Computed values

When an O atom (bonded to 2 In, 1 Ga and 1 Zn; 3.26 Å from the defect) at an O vacancy (charge +2; the missing O was bonded to 2 In and 1 Zn; nearest metals In at 1.9 Å, In at 2.3 Å, Zn at 2.4 Å, Ga at 3.4 Å and Ga at 3.5 Å) in non-crystalline InGaZnO4 is calculated with r²SCAN (remark: not checked against measurements; a learned potential made the glass; includes a lasting rearrangement of the glass; without the cell's charged background, about 0.2 eV higher per unit of positive charge; with the core hole its sign may differ), the initial-state contribution to the O 1s binding energy shift from the average over O atoms in the defect-free film is -0.25 eV and the initial-state O 1s core-level shift (CLS) from the same atom's binding energy in the pristine structure is -0.19 eV.